DFT results

1. La5PdCu2 in Fmmm: DFT (PBEsol) lattice constant a 10.27 Å, lattice constant b 10.30 Å, lattice constant c 15.71 Å
2. Ga4BAs3Sb2 in R3m: r2SCAN meta-GGA lattice constant a 4.014 Å, lattice constant c 49.45 Å, density 5.471 g/cm³, mean distance to the nearest neighbour 2.413 Å, shortest distance between two atoms 2.285 Å
3. Ag5Cu4 in R3: r2SCAN meta-GGA lattice constant a 4.819 Å, lattice constant c 19.94 Å
4. BaLa2O4 in Fd-3m: r2SCAN meta-GGA lattice constant a 10.49 Å